Computed values

compound & system & method & remark & q(EF = E_VBM), Si0.75Ge0.25 [e] & stable charge q at the Si0.75Ge0.25 conduction-band edge Fermi level position [e] \\
\hline
N on Si's site near the interface of pseudomorphic Si0.75Ge0.25 on Si(001) & 7.9 Å into the Si0.75Ge0.25 from interface 1, at a site bonded to 1 Ge + 3 Si & TASK & one site in one model; shallow levels aren't counted & 0.00 & -1 \\